Relaxed structures from a DFT study of the aqueous cleavage of the Ge-Si bond of GeH2F-SiH3 (a cluster model of SiGe) by F⁻; 3 further explicit waters

They can include metastable forms and fragments. Learned potentials proposed many of the starting structures.

The reactants' complex (2 F, 1 Ge, 11 H, 3 O and 1 Si atoms, charge -1, singlet), relaxed in B3LYP-D4 in a continuum of water:
18
pbc="F F F"
F -1.365 0.936 0.964
Ge 0.309 1.686 1.001
Si 1.757 -0.031 1.834
F -0.844 -1.671 -1.903
O -2.3 0.504 -1.747
O -1.229 -1.94 0.669
O 1.407 -0.449 -2.288
H 0.091 2.89 1.932
H 0.501 2.12 -0.461
H 3.043 0.616 2.198
H 1.135 -0.63 3.04
H 1.984 -1.063 0.798
H -2.106 0.782 -0.836
H -1.766 -0.329 -1.852
H -1.398 -1.019 0.927
H -1.065 -1.88 -0.311
H 1.307 0.401 -1.835
H 0.54 -0.921 -2.131

The products' complex (2 F, 1 Ge, 11 H, 3 O and 1 Si atoms, charge -1, singlet), relaxed in B3LYP-D4 in a continuum of water:
18
pbc="F F F"
F -0.567 0.052 2.338
Ge 0.721 -1.186 1.543
Si 1.308 0.822 -2.079
F 1.889 -2.449 0.691
O -2.368 -0.112 -0.8
O -1.62 2.026 0.916
O -0.675 -1.851 0.566
H 1.488 0 0.949
H 0.96 -1.81 2.921
H 0.541 1.732 -1.197
H 0.804 -0.563 -1.937
H 2.744 0.868 -1.708
H -2.196 0.715 -0.302
H -1.774 -0.761 -0.356
H -1.19 1.33 1.474
H -0.884 2.482 0.482
H 1.154 1.261 -3.489
H -0.337 -2.554 -0.01

An intermediate (2 F, 1 Ge, 11 H, 3 O and 1 Si atoms, charge -1, singlet), relaxed in B3LYP-D4 in a continuum of water:
18
pbc="F F F"
F 1.582 -2.1 -3.182
Ge 1.407 -1.51 -1.42
Si 0.547 2.45 0.744
F -0.164 -0.729 -1.862
O -1.331 -1.593 1.505
O 1.07 -0.78 0.541
O -2.227 0.282 -0.307
H 2.593 -0.558 -1.474
H 1.245 -2.901 -0.824
H -0.955 2.681 0.521
H 1.024 3.483 -0.273
H 0.665 3.333 1.983
H -1.795 -0.916 0.955
H -1.493 -1.33 2.424
H 0.235 -1.128 0.96
H 0.995 0.241 0.612
H -1.85 1.119 0.024
H -1.546 -0.045 -0.929

An intermediate (2 F, 1 Ge, 11 H, 3 O and 1 Si atoms, charge -1, singlet), relaxed in B3LYP-D4 in a continuum of water:
18
pbc="F F F"
F -1.164 3.26 1.212
Ge -0.684 1.998 -0.098
Si -1.518 0.057 1.019
F 1.615 -1.205 -0.845
O 0.294 -3.356 -0.226
O 0.063 0.512 -1.867
O 2.621 0.091 1.179
H -1.488 2.603 -1.257
H 0.817 2.31 -0.101
H -1.885 -1.003 0.046
H -0.494 -0.472 1.953
H -2.725 0.437 1.799
H 0.789 -2.522 -0.46
H -0.632 -3.081 -0.165
H -0.671 0.032 -2.28
H 0.677 -0.199 -1.493
H 2.154 0.94 1.18
H 2.232 -0.403 0.406
